First-principles data

According to rigid-ion Morse (force field), TiSnO4 [Cmmm] has a cell volume per atom of 11.2 Å^3/atom.